[r2SCAN+rVV10] HfSnCl6 (P-31c): volume = 29.1 Å³ per atom